Computed values

Formula & System & Method & Remark & Quadrupole coupling C_Q of ⁷¹Ga [MHz] & Field-gradient asymmetry η \\
\hline
amorphous In-Ga oxide (In:Ga = 1:5) & Ga atom (bonded to 4 O; 3.94 Å from the defect) at interstitial H (charge -1; as H on metal; nearest metals In at 1.7 Å, Ga at 2.3 Å, Ga at 2.7 Å, Ga at 2.9 Å and Ga at 3.0 Å) & r2SCAN & such values missed their lab check; a learned potential made the glass; usually not the lowest form at this charge; includes a lasting rearrangement of the glass & -14.4 & 0.42 \\